One impact of a neutral 4 eV Xe atom on bare Pt(111) slab (incident at 45° from the normal, on a line that passes 1.84 Å from Pt at the top and 1.91 Å from Pt at the top, slab at 0 K, depths below the host's highest atom, negative above it) was studied in r2SCAN molecular dynamics (remark: one trajectory, not a mean), where its substrate kinetic energy Ek at 1.3 fs equals 0.00 eV, its substrate kinetic energy Ek at 27.2 fs equals 0.00 eV, its substrate kinetic energy Ek at 53.7 fs equals 0.00 eV, its substrate kinetic energy Ek at 80.2 fs equals 0.00 eV, its substrate kinetic energy Ek at 107.4 fs equals 0.01 eV and its substrate kinetic energy Ek at 136.7 fs equals 0.16 eV.